Calculated properties

Si-H bond oxidation by H₂SO₅ in aqueous solution (Si cluster model Si(SiH₃)₃-H), 3 further explicit waters, etchant at 1 mol/L, its parts already together, one-step oxidation
functional: r2SCAN-D4/SMD//B3LYP-D4
remark: this method missed its lab check
Gibbs energy of the reactant complex relative to the separated reactants (25 °C): 40.5 kJ/mol
Gibbs energy of the transition state relative to the separated reactants (Si-O forms, H-O forms, Si-H breaks, O-O breaks and H transfer, 25 °C): 75.8 kJ/mol
Gibbs energy of the product complex relative to the separated reactants (25 °C): -383.0 kJ/mol

Si(100)-(2×1) surface made up of H–Si–Si–OH dimers with all OH groups on one side of the row, band of the N-C stretch of CH3 bonded to N (mixed with the N-C stretch of CH2 bonded to C and N; skeletal bend at Hf bonded to three N and O; the higher in wavenumber of 2 such; 2 modes per cell) at the reacting site after the step O-H* + Hf(NEtMe)4 → O-Hf(NEtMe)3* + HNEtMe, 1.2 nm² cell
functional: PBEsol
remark: the product may have lower forms
harmonic wavenumber (intensity-weighted mean): 1157 cm-1

1 ML H(fcc)/Ru(0001), reaction BuSH → SH* + C4H9* (BuSH = butanethiol), 1.01 nm² cell, gas at 10 Pa
functional: transition-state theory on rev-vdW-DF2//r2SCAN+rVV10
remark: this method missed its lab check on sticking probabilities; with estimated vibrations
log10 of the rate constant of the reaction from the adsorbed state in s⁻¹ (250 °C): -3.0

InGaZnO₄ quenched into the amorphous state at 270 K ps⁻¹, O atom (bonded to 2 Ga and 1 Zn; 2.94 Å from the defect) at interstitial H (charge -1; as a hydroxyl; nearest metals Ga at 2.3 Å, Ga at 2.6 Å, In at 2.9 Å, Ga at 2.9 Å and Zn at 3.0 Å)
functional: r2SCAN
remark: not checked against measurements; a learned potential made the glass; metals trap two of the electrons, and in HSE06 such forms are almost never as stable as charge +1; includes a lasting rearrangement of the glass; without the cell's charged background, about 0.2 eV higher per unit of positive charge; with the core hole its sign may differ
initial-state O 1s binding-energy shift (relative to its element's mean in the defect-free film): 0.06 eV
initial-state O 1s binding-energy shift (relative to the same atom without the defect): -0.01 eV

Cl-terminated Ge(111) (one Cl per top-layer Ge atom), surface Ge atom (bonded to Cl and 3 Ge; 2.2 Å below the surface's top heavy atom; one of 9 alike)
functional: r2SCAN on r2SCAN+rVV10 geometries
Bader charge of Ge (ground state): 0.51 e
Bader charge of Ge (with the core hole, counting its charge): 0.24 e

Si dangling bond (backed by two Si and one O) with Sb in place of the Si near the interface of HfO2 on Si(001), 0.5 Å into the Si from interface 1, the upper (001) face of Si against HfO2
functional: HISS
remark: one site in one model; not checked against measurements
passivation reaction energy (negative if exothermic) exchanging atoms with rhombohedral Sb and Si (Fermi level at mid-gap of Si): -0.16 eV

polar orthorhombic (Pca2_1) ZrO₂, Sc on 6.25% of cation sites, compensating O vacancies on 1.56% of O sites, uncompensated O vacancies on 1.56% of O sites, stress-free, one quasi-random Zr30Sc2O62 cell, uniform polarization reversal with oxygen crossing the cation planes, through Pbcm
functional: PBEsol
remark: not checked against measurements
switching barrier: 131.7 meV per formula unit
energy of the reversed state relative to the start, with the dopants left in place: 9.9 meV per formula unit
spontaneous polarization (half the charge switched along c): 66.1 μC/cm²

GaCl₃ adsorbed on the clean α-Al₂O₃(0001) surface, coverage 0.73 per nm², intact
functional: r2SCAN+rVV10
remark: not checked against measurements; counts from the monomer, though the vapour can be largely dimers
adsorption energy (negative if bound): -4.69 eV

α-quartz SiO₂ (P3₂21), iridium interstitial defect, net spin 2 μB at charge +1 and 1 μB at charge 0, in a metastable form at charge +1
functional: r2SCAN
mass-weighted displacement ΔQ between the charge states (+1/0): 9.38 amu^½ Å
largest displacement of an atom between the charge states (+1/0): 0.56 Å

BH3 adsorbed on Rh(111) precovered with 7.0 Cl per nm², 1.01 nm² cell
functional: rev-vdW-DF2
shortest bond from adsorbate B to surface Rh: 2.15 Å
shortest bond from adsorbate H to surface Rh: 1.65 Å
longest B-H bond length within the adsorbate: 1.43 Å

Ru2Al3 (I4/mmm), N trapped at a vacancy of Ru, N next to 5 Al
functional: r2SCAN
remark: rough, from a coarse k-mesh
relaxation volume: 1.3 Å³

borophosphosilicate glass with three B and two P to 14 Si (modelled as Si28B6P4O75), one CO2 molecule, at one cell's lowest site, centred 2.71 Å from the nearest atom of the undisturbed glass, closest contact C to O 2.77 Å
functional: PBE0-D3(BJ) on r2SCAN+rVV10 geometries
remark: not checked against measurements; the glass is a bond-switching model
solution energy (from the free gas, negative if bound): -0.38 eV

H₃O⁺-assisted cleavage of the Si–O bond by HF in water for the Si(OSiH₃)₂F-OSiH₃ cluster model of SiO₂, 3 further explicit waters, etchant at 1 mol/L, its parts already together, associative path
functional: ωB97M-V/SMD//B3LYP-D4
remark: this method missed its lab check
Gibbs energy barrier at 25 °C (largest rise from the reactants or any minimum reached first): 63.3 kJ/mol
log10 of the Eyring rate per bond in s⁻¹ (25 °C, 1 mol/L of preassociated etchant): 1.7

amorphous In-Ga-Zn oxide (In:Ga:Zn = 1:3:2), O atom (bonded to 1 In, 1 Ga and 2 Zn; 2.59 Å from the defect) at an O vacancy holding one H (charge +1; as H on metal; the missing O was bonded to 1 Ga and 3 Zn; nearest metals Ga at 1.7 Å, Zn at 2.1 Å, Zn at 2.1 Å, Zn at 2.3 Å and Ga at 3.0 Å)
functional: r2SCAN
remark: such values missed their lab check; a learned potential made the glass
quadrupole coupling C_Q of ¹⁷O: -3.47 MHz
field-gradient asymmetry η: 0.85

WC (P6̄m2), Li impurity, rich limits set by the pure elements or spontaneous vacancies, ignoring other compounds
functional: PBEsol on r2SCAN geometries
remark: not checked against measurements
equilibrium activation energy of diffusion as an interstitial, from its most stable site (W-rich): 4.94 eV
equilibrium activation energy of diffusion as an interstitial, from its most stable site (C-rich): 4.94 eV

the reaction MoI2* → MoI* + I* on Mo(110) precovered with 6.2 O per nm², 1.12 nm² cell
functional: rev-vdW-DF2
remark: the layer rearranges into a higher form than its reference, and a lower one may exist
Mo-I distance in the transition state (breaking bond): 3.29 Å
magnitude of the transition state's imaginary frequency (rigid slab): 32 cm-1
net Bader charge on the adsorbate in the transition state: -0.57 e
zero-point correction to the forward barrier: -0.01 eV

aqueous [Ta(H₂PO₂)(OH)₄(H₂O)] complex, octahedral, singlet, ligand bound by 1 O; ligand, in any protonation state: hypophosphite
functional: ωB97M-V/SMD//B3LYP-D4 with no outer waters
intrinsic atomic orbital charge on Ta: 1.99 e
intrinsic atomic orbital charge on the H2PO2 ligand: -0.55 e
mean intrinsic atomic orbital charge per hydroxide ligand: -0.39 e
intrinsic atomic orbital charge on the water ligand: 0.10 e
intrinsic atomic orbital charge on the most positive H: 0.431 e

gas-phase dissociative ionization e⁻ + SnCl3(OEt) → SnCl3 + OEt⁺ (rearranged) + 2 e⁻
functional: r2SCAN-D4//ωB97X-D3(BJ)
remark: not checked against measurements
thermochemical threshold energy at 0 K: 9.24 eV

clean Cu(111) surface, bis(cyclopentadienyl)ruthenium adsorbed, 0.88 nm² cell
functional: r2SCAN+rVV10
shortest distance from the molecule's C to the surface's Cu: 2.85 Å
net Bader charge of the adsorbed molecule: 0.02 e

AlSb (F-43m), Sn on Al's site
functional: HSE06
remark: spin-orbit coupling matters here, and is left out; a lower state may be missing; a charge may not be stable; this method missed its lab check
transition level above valence band (+1/0): 1.47 eV
transition level below conduction band (+1/0): 0.29 eV
transition level above valence band (0/-1): 1.56 eV
transition level below conduction band (0/-1): 0.19 eV

an isolated pair of neutral He and Ag atoms, lowest electronic state found, relative to the separate atoms
functional: scalar-relativistic LDA
remark: not checked against measurements
interaction energy (2.2 Å apart): 0.119 eV
interaction energy (2.4 Å apart): 0.052 eV
interaction energy (2.6 Å apart): 0.017 eV
interaction energy (2.8 Å apart): -0.001 eV

amorphous In-Ga-Zn-O (In:Ga:Zn = 5:1:6), O atom (bonded to 2 In and 2 Zn; 3.37 Å from the defect) at interstitial H (charge -1; as a hydroxyl; nearest metals Zn at 2.4 Å, Ga at 2.5 Å, Zn at 2.6 Å, In at 2.8 Å and In at 3.0 Å)
functional: LAK on r2SCAN geometries
remark: such values missed their lab check; a learned potential made the glass; it may ionize in a larger cell; metals trap two of the electrons, and in HSE06 such forms are almost never as stable as charge +1
quadrupole coupling C_Q of ¹⁷O: 2.66 MHz

the aqueous half-reaction [MoOF2(OH)(H2O)2] + e⁻ ⇌ [MoF2(OH)3(H2O)]⁻
functional: PBE0-D3(BJ)/SMD//B3LYP-D4 with 12 explicit outer waters
remark: the method's mean absolute error on like measurements is 0.19 V
standard reduction potential vs SHE: -0.52 V

monoclinic HfO2 (P21/c), Sr on Hf's site next to interstitial H, charge -1, C1 symmetry
functional: r2SCAN
bond length H-O (at the defect): 0.971 Å
distance H···O (to the nearest acceptor that the defect's H faces): 1.948 Å
net spin moment: 0 μB

NH₃-promoted Si–N hydrolysis of the silicon nitride model cluster Si(NH₂)₂F-NHSiH₃ in water, 3 further explicit waters, etchant at 1 mol/L, associative path
functional: LC-ωPBE-D3(BJ)/SMD//B3LYP-D4
remark: this method missed its lab check; in ωB97M-V/SMD it lies below a neighboring minimum, so is no barrier from that side
Gibbs energy of the second transition state relative to the separated reactants (H transfer, 25 °C): 13.8 kJ/mol
Gibbs energy of the third transition state relative to the separated reactants (H transfer, 25 °C): -10.4 kJ/mol

isolated neutral Be–Au atom pair, lowest electronic state found, positive if the Au end is positive
functional: scalar-relativistic r2SCAN
dipole moment (1 Å apart): -0.11 D
dipole moment (1.1 Å apart): 0.34 D
dipole moment (1.2 Å apart): 0.59 D
dipole moment (1.3 Å apart): 0.71 D
dipole moment (1.4 Å apart): 0.75 D
dipole moment (1.5 Å apart): 0.73 D

a-InGaO (In:Ga = 1:1), Ga atom (bonded to 5 O; 2.52 Å from the defect) at interstitial H (charge +1; as a hydroxyl; nearest metals Ga at 2.4 Å, Ga at 2.5 Å, In at 2.5 Å, In at 2.6 Å and Ga at 3.1 Å)
functional: r2SCAN
remark: such values missed their lab check; a learned potential made the glass
quadrupole coupling C_Q of ⁷¹Ga: 20.4 MHz
field-gradient asymmetry η: 0.46

atomic F adsorbed on bare wurtzite ZnO(10-10), coverage 0.75 per nm²
functional: r2SCAN+rVV10
remark: a self-trapped state could be lower; the gap nearly closes, so it's sensitive to the cell and method
net Bader charge on the adsorbate: -0.76 e
vacuum level shift on adsorption: 0.39 eV
magnitude of the adsorbate's Hirshfeld spin moment: 0.00 μB

amorphous In-Ga-Zn-O (In:Ga:Zn = 2:3:1), O atom (of those within 4 Å) whose 1s level changes most at an O vacancy holding one H (charge +1)
functional: HSE06 ΔSCF on r2SCAN geometries
remark: not checked against measurements; a learned potential made the glass; some sites include a lasting rearrangement of the glass
scatter (1σ) of the core-level O 1s binding-energy shift (over 6 sites): 0.37 eV

aqueous half-reaction [Au(OH)2(H2O)2]⁺ + 2 H⁺ + 2 e⁻ ⇌ [Au(H2O)2]⁺ + 2 H2O
functional: r2SCAN-D4/SMD//B3LYP-D4 with 12 explicit outer waters
remark: the method's mean absolute error on like measurements is 0.30 V
standard reduction potential vs SHE: 1.01 V

bare NiSi(010), in the setting Pnma, whose b is the shortest axis, surface Si atom (bonded to 4 Ni and Si, and to Cl of the adsorbate; 0.1 Å above the adsorbate-free surface's top heavy atom) beside reacted SiHCl3 (split into Cl2HSi (on Ni and Si) and Cl (on Si)), coverage 0.89 per nm²
functional: r2SCAN+rVV10
remark: the thin slab distorts; the surface is metastable, as it has a lower form; other products may be lower
shortest bond length Si-Ni: 2.26 Å
longest bond length Si-Ni: 2.45 Å
bond length Si-Si: 2.48 Å
bond length Si-Cl (to the adsorbate): 2.11 Å

gaseous SnEtCl2, name: dichloro(ethyl)tin
functional: PBE0-D3(BJ)//ωB97X-D3(BJ)
remark: not checked against measurements
vertical ionization energy: 8.49 eV
adiabatic ionization energy: 7.66 eV
vertical electron affinity: 2.32 eV
adiabatic electron affinity: 2.94 eV
anion vertical detachment energy: 3.30 eV